Simulation summary

Calculations on a surface O atom (bonded to H and Hf, and to W of the adsorbate; accepting an H bond from O, donating an H bond to O; 0.2 Å above the adsorbate-free surface's top heavy atom) beside reacted W(NtBu)2(NMe2)2 (turned into C12H31N4OW (with OH from the slab, on Hf and O)) on hydroxyl-covered monoclinic HfO₂(-111) with OH densities of 2.3 nm⁻² (terminal) and 2.3 nm⁻² (bridging) (coverage = 0.57/nm2) with r²SCAN on r²SCAN+rVV10 geometries (remark: other products may be lower) yield an O Bader charge (ground state) of -1.32 e and a Bader charge on O in the core-hole state, including the charge of the hole of -0.91 e.
Calculations on a surface O atom (bonded to 3 Zr, and to Hf of the adsorbate; 0.5 Å below the adsorbate-free surface's top heavy atom) beside the adsorbed product of the step Hf(NMe2)3* → Hf(NMe2)2* + NMe2* (earlier: Hf(NMe2)4 dissociates at its bond to NMe2) on bare (-111) surface of monoclinic ZrO₂ (coverage = 0.75/nm2) with r²SCAN on r²SCAN+rVV10 geometries (remark: the product may have lower forms) yield an O Bader charge (ground state) of -1.31 e and a Bader charge on O in the core-hole state, including the charge of the hole of -0.81 e.
Calculations on the Ge-Ge pair (Ge_La–Ge_La) in hexagonal La₂O₃ (charge -2, on the O site with 4 La at 2.37 to 2.45 Å, atom: O with 1 Ge at 1.83 Å and 2 La at 2.35 to 2.46 Å, part of the defect) with r²SCAN yield a net Bader charge on O in the ground state of -1.35 e.
Calculations on an O atom (in C2H6ClO3Si; bonded to O and Si) of the adsorbed product of the step O-SiMe2Cl* + O3 → O-SiMeCl(OOOMe)* (earlier: SiMe2Cl2 binds at O-H and loses Cl as HCl) on low-cristobalite SiO₂ (101) facet terminated by single silanols at 4.9/nm² (coverage = 0.61/nm2) with r²SCAN on r²SCAN+rVV10 geometries (remark: the product may have lower forms) yield an O Bader charge (ground state) of -0.80 e.